Simulation summary

crystal, space group, system, theory, remark, result
bare MgO(100), -, "recoil ejection of Mg from the surface, kick 25° from the outward normal at a random open azimuth to the Mg atom, which has 5 Mg-O bonds to the surface and lies 0.04 Å below the highest atom, 1.41 nm² cell at 0 K", HSE06 on r²SCAN geometries, not checked against measurements, single-point removal energy of neutral Mg with no geometry optimization 11.43 eV
Si, -, "Si–Sb defect pair (Si_i–Sb_Si), total spin moment of 0 μB in the +1 charge state and 1 μB in the 0 charge state, with a metastable structure in the +1 charge state", DFT-r2SCAN, it has rearranged away from the named sites; one charge would lose its carrier to a band; such values missed their lab check, "Franck–Condon shift dFC in charge state +1, from the geometry of charge state 0 0.03 eV; Huang–Rhys factor in charge state +1, starting from the geometry of charge state 0 2.5; accepting-mode phonon energy ħΩ for charge state +1, along the +1/0 configuration coordinate 13 meV; Franck–Condon shift dFC in charge state 0, from the geometry of charge state +1 0.04 eV; Huang–Rhys factor in charge state 0, starting from the geometry of charge state +1 2.6; accepting-mode phonon energy ħΩ for charge state 0, along the +1/0 configuration coordinate 14 meV"
"aqueous cleavage of the Si-H bond of SiH-H on an edge of a ten-atom cage cut from silicon and capped with H, as on a (100) face (a cluster model of silicon) by water (helped by NH3)", -, "with 3 extra explicit water molecules and 1 M etchant, via an associative route", r²SCAN-D4/SMD//B3LYP-D4, this method missed its lab check, "Gibbs free energy of the reactant complex relative to the separated reactants at 25 °C 27.0 kJ/mol; G_rel of the Si–O bond-forming, H-transfer transition state TS1 (25 °C, zero at separated reactants) 70.2 kJ/mol; ΔG(separated reactants → intermediate adduct) at 25 °C 52.0 kJ/mol; free energy of the second transition state (Si–H bond breaking and hydrogen transfer) with respect to the isolated reactants at 25 °C 79.4 kJ/mol; Gibbs free energy of the product complex relative to the separated reactants at 25 °C -38.2 kJ/mol"
amorphous oxide of In and Zn in the atomic ratio 5:1, -, "H atom (of a hydroxyl; nearest O at 0.979 and 2.71 Å; its O has In at 2.18 Å (which has 4 O), In at 2.32 Å (6 O), In at 2.32 Å (6 O)) at interstitial H (charge -1; as a hydroxyl; nearest metals In at 2.4 Å, In at 2.7 Å, In at 2.8 Å, In at 2.8 Å and Zn at 3.2 Å)", DFT-r2SCAN, "such values missed their lab check, which had only other elements; a learned potential made the glass; it may ionize in a larger cell; metals trap two of the electrons, and in HSE06 such forms are almost never as stable as charge +1; includes a lasting rearrangement of the glass", ²H C_Q 0.264 MHz; EFG tensor asymmetry 0.02
"Zr(NH2)Cl3 + NH3 → Zr(NH2)2Cl2 + HCl TS (protolysis, gas phase)", -, on the S = 0 spin surface, ωB97X-D3(BJ), -, imaginary frequency ν‡ (absolute value) 119 1/cm; Hirshfeld group charge Q of the atoms originating from the first reactant 0.01 e
Nb–O bond cleavage in NbO(OH)2-ONbO(OH)2 (a cluster model of Nb2O5) by H2O2 in aqueous solution with the reagent's O–O bond left intact, -, "extra explicit waters: 3, etchant: 1 M, path: new group binds to the metal first", ωB97M-V/C-PCM//B3LYP-D4, "this method missed its lab check; no saddle was found, so a constrained structure stands in for it; includes the metal's uptake of water; the metal may hold too few waters; forms with a further bridge, which can be much lower, were left out", G(TS4) − G(separated reactants) for Nb-O cleavage at 25 °C -35.2 kJ/mol
4H-SiC, P63mc, "B on C's site next to interstitial F, 4H polytype, charge -1, spin 1/2, on the quasi-cubic site of C, about Cs symmetry, nucleus: Si with 1 F at 1.88 Å, 3 C at 1.88 to 1.94 Å and 1 B at 2.03 Å, 2.03 Å from the atom with the most spin, mean of 2 alike", PBEsol on HSE06 geometries, this charge is never the stable one, ∫(ρ↑ − ρ↓) dV over the atom's Voronoi cell 0.052 electrons
*RhCl(PF3) → *Rh(PF3) + *Cl over Rh(100), -, -, optB88-vdW//rev-vdW-DF2, this method puts whole depositions too far uphill; a ligand is bound by another atom than usual, reaction energy for separately adsorbed reactants and products -0.16 eV
AlN, -, "Y–Ge defect pair (YAl–GeAl), charge 0, spin 1/2, about C1 symmetry, nucleus: Al with 4 N at 1.83 to 1.91 Å, 3.19 Å from the atom with the most spin", DD-PBE0 on HSE06 geometries, this charge is never the stable one, quadrupole coupling constant CQ(²⁷Al) 3.34 MHz; ∫(ρ↑ − ρ↓) dV over the atom's Voronoi cell 0.009 electrons
F interstitial near the amorphous SiO2/amorphous InGaZnO4 interface, -, "1.7 Å deep in a-InGaZnO4 from interface 2, 1 Ga + 1 Zn bonded in charge state +1, 1 In + 1 Zn bonded in charge state -1", DFT-HSE06, one site in one model; its depth differs with its charge, "net magnetic moment (spin only) in charge state -1 0.00 μ_B; shortest bond length of the F atom, to Zn, charge state -1 2.005 Å; Q(F) from IAO analysis, charge state -1 -0.69 e"
InGaZnO4, P2/m, "vacancy–Sn defect pair (VGa–SnGa), no cation disorder, net spin moment per supercell 2 μB in charge state 0 and 1 μB in charge state -1", DFT-HSE06, one charge is never the lowest (negative U); the spin is unsure; such energies were too low in their lab check, "Eem^vert (e⁻ capture, initial q = 0) 0.81 eV; vertical photoionisation energy for electron release from charge state -1 2.74 eV; Eem^vert (h⁺ capture, initial q = -1) 0.28 eV; vertical valence-band-to-defect transition energy, initial charge 0 2.21 eV"
antipolar Pbca phase of ZrO2 with 12.5% cation-site Gd and 6.25% anion-site F substitution, -, "0 GPa, Zr28Gd4O60F4 quasirandom supercell, single configuration", HSE06 on r²SCAN+rVV10 geometries, not checked against measurements, total energy difference with respect to the polar Pca2_1 polymorph -5.5 meV per formula unit
a parallel bilayer of MgBr2 on SnSe2 sliding from AbC AbC to AbC BcA stacking, -, "sites lettered from the bottom, anions in capitals, strained to a common lattice", DFT (LDA), not checked against measurements, "cell parameter a 3.765 Å; change in electrostatic potential difference across the slab (vacuum above minus vacuum below) -34.9 mV; switchable 2D polarization (half the absolute change in out-of-plane dipole moment per unit area) 0.155 pC/m; sliding barrier out of AbC AbC stacking 15.15 meV per unit cell; areal energy barrier to sliding, leaving the AbC AbC stacking configuration 1.234 meV/Å^2; ΔE_slide out of AbC BcA stacking 8.85 meV per unit cell"
Ta2AlC, P6_3/mmc, "V_C–N complex, N neighboring 6 Ta, incl. C vacancy formation, μ_N from NH3 with H2 as product, μ_C from pure C", PBEsol on rescaled r²SCAN geometries, not checked against measurements, solution energy E_sol excluding zero-point energy 0.59 eV; energy of solution corrected for zero-point vibrations using r2SCAN frequencies 0.18 eV
gaseous TeH(NHtBu), -, name: (tert-butylamido)hydridotellurium, G0W0@ωB97X-D3(BJ)//ωB97X-D3(BJ), not checked against measurements, "binding energy of occupied level 2 counted down from the HOMO, degenerate levels counted once 9.2 eV; binding energy of occupied level 3 counted down from the HOMO, degenerate levels counted once 11.0 eV; binding energy of occupied level 4 counted down from the HOMO, degenerate levels counted once 11.9 eV; binding energy of occupied level 5 counted down from the HOMO, degenerate levels counted once 12.3 eV; binding energy of occupied level 6 counted down from the HOMO, degenerate levels counted once 12.9 eV; binding energy of occupied level 7 counted down from the HOMO, degenerate levels counted once 13.3 eV"
polar orthorhombic Hf0.75Zr0.25O2 (space group 29) with cation-site Mg at 3.12% and compensating O vacancies on 1.56% of the O sublattice, -, "cell relaxed to zero stress, single Hf23Zr8MgO63 SQS, lowest-energy polarization inversion path found with no imposed uniformity, 32 f.u.", HSE06 on r²SCAN+rVV10 geometries, not checked against measurements, ferroelectric switching barrier 62.9 meV per formula unit
m-ZrO2, -, "La–Hf defect pair (LaZr–HfZr), charge -1, atom: O with 2 Zr at 2.13 to 2.20 Å, 1 Hf at 2.14 Å and 1 La at 2.33 Å, 2.1 Å from the defect", HSE06 ΔSCF on r²SCAN geometries, such values missed their lab check, O 1s XPS chemical shift vs. the equivalent site in the defect-free crystal -0.27 eV; O 1s BE shift referenced to the mean over O sites in the pristine host -0.02 eV
otherwise H-covered InN(0001), -, "reaction AlCl3(g) + NH2* → NH(AlCl2)* + HCl(g) (exchange with a surface group; the two bonds swap partners) at a surface In atom, H on three top atoms in four, a neighbouring In bears H, 1.30 nm² cell", rev-vdW-DF2//r²SCAN+rVV10, not checked against measurements; a higher saddle may lie on the way; other bonds change too; the saddle covers only a later part of the step; the saddle covers only part of the step; the saddle may be that of another motion; the surface rearranged as it relaxed, reverse barrier relative to an intermediate state 0.64 eV
amorphous oxide of In and Ga in the atomic ratio 1:2, -, "H atom (neighbours Ga at 1.63 Å (which has 3 O), In at 2.27 Å (5 O); nearest O at 2.63 and 2.65 Å) at an O vacancy holding one H (charge 0; as H on metal; the missing O was bonded to 3 Ga; nearest metals Ga at 1.6 Å, Ga at 1.9 Å, Ga at 2.3 Å, In at 3.3 Å and In at 3.7 Å)", HSE06 on r²SCAN geometries, a learned potential made the glass; it may ionize in a larger cell; this form is never the stable one in HSE06, integrated s spin density within the atom's PAW sphere 0.041 electrons
"2L WSSe (SWSe–SeWS, AbA BcB stacking)", -, "8 GPa pressure applied perpendicular to the layers, first letter is the lowest site, anion sites in capitals", rev-vdW-DF2, not checked against measurements, valence band edge Ev relative to the vacuum above the top surface -5.618 eV; CBM energy referenced to the top-surface vacuum level -4.500 eV
gaseous Y(OH)2, -, name: dihydroxoyttrium, binary-encounter-Bethe (BEB) theory on G0W0 levels//ωB97X-D3(BJ), not checked against measurements, total ionisation cross section σ_ion for 50 eV electrons 9.40 Å²; total ionisation cross section σ_ion for 70 eV electrons 9.75 Å²; total ionisation cross section σ_ion for 100 eV electrons 9.46 Å²; total ionisation cross section σ_ion for 200 eV electrons 7.59 Å²; total ionisation cross section σ_ion for 500 eV electrons 4.54 Å²; total ionisation cross section σ_ion for 1000 eV electrons 2.77 Å²
transition state of the gas-phase oxidative addition Rh(MeCp) + PH3 → RhH(MeCp)(PH2), -, step 2 of the 2-step triplet mechanism, ωB97X-D3(BJ), -, length of the P–H bond that is cleaved in the reaction 2.00 Å; MBO(P–H) for the bond broken during the reaction 0.31; d(Rh–P) for the bond formed by the reaction 2.21 Å; bond order (Mayer) of the Rh–P bond formed on going from reactants to products 0.99; d(Rh–H) for the bond formed by the reaction 1.59 Å; bond order (Mayer) of the Rh–H bond formed on going from reactants to products 0.65
an extra Ag atom in amorphous Ga2O3, -, mean over cells' lowest sites, PBEsol on r²SCAN geometries, not checked against measurements; a learned potential made the glass, charge-state transition level (+2/+1) referenced to the VBM 0.28 eV
bare (110) surface of GaSb, -, "etch step *GaCl + HCl(g) → *GaCl-Cl + H (on 1 Sb) (HCl splitting its H-Cl bond; once the site has reacted with 1 HCl), simulation cell of 1.58 nm²", r²SCAN+rVV10, the saddle covers only a later part of the step; so low a frequency is only rough, TS imaginary frequency (lower bound) 184 1/cm
the reaction 5/3 AlH3(N(CH3)3)(g) + WCl5(g) → W(s) + 5/3 AlCl3(g) + 5/3 N(CH3)3(g) + 5/2 H2(g), -, -, optB88-vdW//rev-vdW-DF2, "this method missed its lab check, putting depositions too far uphill", "electronic energy of reaction -4.02 eV; reaction free energy ΔG(T = 200 °C, pi = 1 bar for each gas) -5.99 eV; reaction free energy ΔG(T = 300 °C, pi = 1 bar for each gas) -6.37 eV; reaction free energy ΔG(T = 400 °C, pi = 1 bar for each gas) -6.76 eV"
the reaction SiH2I2* → SiH2I* + I* on Si-terminated NiSi2(111) precovered with 15.6 Si per nm², -, 1.15 nm² cell, optB88-vdW//rev-vdW-DF2, the same calculation in rev-vdW-DF2 missed its lab check on clean surfaces' barriers, "ETS − EIS, with the adsorbed reactant as initial state 0.41 eV; transition-state energy referenced to the vapour-phase reactant -0.18 eV; transition-state destabilisation relative to the clean surface, both energies referenced to the gas (positive = less stable) 0.21 eV"
Mo2C, Pbcn, "Fe diffusion via vacancies, Mo-site substitution plus Mo vacancy, a < c < b cell convention", optB86b-vdW on r²SCAN geometries, not checked against measurements, "vacancy–solute binding energy, positive for attraction 0.30 eV"
NH2 adsorbed on a bare amorphous HfO2 slab, -, "adsorbed without dissociation, 0.84/nm²", RPBE-D3//r²SCAN+rVV10, "not checked against measurements; one small patch, and a learned potential made the glass", adsorption energy E_ads (negative = exothermic) -1.60 eV
copper at the Σ5 [001](310) symmetrical tilt grain boundary in fcc iridium, -, 1.07 solutes per nm² of boundary, RPBE, the same calculation in r2SCAN missed its lab check, ΔE_seg of the lowest-energy segregation site vs. the most stable bulk Ir site (negative = favourable) -0.28 eV
SrTiO3 (amorphous), -, "reaction Sr-O + H2 → Sr-H + H-O of one molecule with one Sr-O bond, one representative site: d(Sr–O) = 2.36 Å, attacked Sr neighbors 8 O, leaving O neighbors 1 Ti + 3 Sr, ∠Sr–O–X = 102°, 110°, 118° from this bond", rev-vdW-DF2 on r²SCAN+rVV10 geometries, "barely checked against measurements; a learned potential made the glass; other bonds change too; probably about 0.2 eV too low, to judge by coupled cluster on molecules; the search is unsure in glasses with a metal; reducing the cations instead may be far more favourable; the attacked bond doesn't fully break", ΔE‡ (relative to the separated gas molecule and glass) 1.82 eV
the aqueous cleavage of the Si-O bond of Si(OSiH3)2(CH3)-OSiH3 (a cluster model of a low-k organosilicate) by HF with H3O⁺, -, "3 further explicit waters, etchant at 1 mol/L, its parts already together, associative path", ωB97M-V/C-PCM//B3LYP-D4, this method missed its lab check; the change with temperature is unreliable, log10 of the Eyring rate constant per bond (s⁻¹) at 80 °C and 1 M preassociated etchant -3.7
ZrSi2, Cmcm, "In diffusion via vacancies, on Si's site, paired with a Si vacancy, axes c < a < b", optB86b-vdW on r²SCAN geometries, not checked against measurements, "vacancy–solute binding energy, positive for attraction -0.07 eV"